DFT results

Formula, Space group, Case, Theory, Result
Br, P21/c, -, HSE06+D3(BJ), calculated E_gap 2.18 eV
Co4GePtSi4V2, I4mm, -, MACE-MPA-0 (machine-learned potential), C44 96.60 GPa; Poisson's ratio ν_H in the Hill approximation 0.350; longitudinal sound speed in the polycrystalline material 6.091 km/s; polycrystalline shear wave velocity 2.926 km/s; Debye temperature derived from elastic moduli 430.3 K
Al3CuNi2Y3, P-62m, -, OFR2, mean density of states in a window of roughly ±0.2 eV centred on E_F 0.681 states/eV per atom
Ag5Al9Pd, R3, -, DFT-PBEsol, calculated E_gap 0.00 eV
Cl6IP, P-421m, P = 8 GPa, rev-vdW-DF2, optical absorption threshold at 10 per micron 2.827 eV; optical reflectance for 589 nm light 19.98 %; index of refraction at 589 nm 2.617; optical extinction coefficient at a wavelength of 589 nm 0.000; index of refraction at 193 nm 2.071; optical extinction coefficient at a wavelength of 193 nm 0.768
ZnGa3, P4/mmm, -, DFT-HSE06, calculated E_gap 0.00 eV
AuSbZr, Pnma, -, PET-OMat-S (machine-learned potential), E_form -0.40 eV/atom
Al5NiRh4, P4/mmm, at the lattice parameters of Co4NiAl5, MS1, mean density of states in a window of roughly ±0.2 eV centred on E_F 0.331 states/eV per atom